First-principles data

Compound	Space group	System	lab value	Theory	Result
orthorhombic CoCrO4	#63	-	-	r²SCAN+U, with HSE06's ε∞	highest vibration at Γ, with the longitudinal shift 1017 cm⁻¹
rhombohedral Lu6MoO12	-	-	-	HSE06	volume 13 Å³/atom
tetragonal Nd6Zn5	#139	wavelength: 633, thickness: 10	-	GGA-PBEsol	least plasma energy over polarisations 1.51 eV; ratio of the second-greatest to the greatest of the three principal plasma energies 1; reflectance at 633 nm 60 %; plasmonic quality −ε1/ε2 at 633 nm 0.21; lightness L* 81; redness a* 0.00
ZnScGaO4	P2/m	-	-	DD-r²SCANH with spin-orbit coupling	calculated band gap 5.3 eV
tetragonal SmCoIn5	#123	-	-	r²SCAN	energy of formation -0.3 eV/atom
orthorhombic ScSbS3	#62	-	-	a fit to the RPA's screening (on r²SCAN's bands)	inverse range of the screening 1.26 Å⁻¹
chalcopyrite AgAlTe2	-	-	-	r²SCAN	lattice thermal conductivity in r2SCAN at 300 K in the best direction 1.67 W/(m K)
monoclinic MgCdZn2S4(2 3 0)	#7	-	-	r²SCAN	surface energy 0.5 J/m2
tetragonal PtCuGa4	#123	-	-	the bands' velocities (r²SCAN, with PBEsol's spin-orbit correction)	plasma energy in r2SCAN, with any correction for spin-orbit coupling 7.43 eV
trigonal CaZn2N2	#164	-	-	r²SCAN	energy of formation -0.5 eV/atom
rhombohedral ScAlO3	#148	-	ScAlO3 (perovskite, Pnma): density = 4.28 g/cm³	r²SCAN	density 3.98 g/cm³; energy above competing phases 70 meV/atom; cohesive energy 6.74 eV/atom
orthorhombic Cu13Al3	#38	-	-	r²SCAN	share of the positive part of the expansion at 300 K that modes with a negative Grüneisen parameter cancel, by r2SCAN 0.00 %; mean linear thermal expansion at 300 K in the full quasi-harmonic approximation by r2SCAN 16.3 10⁻⁶/K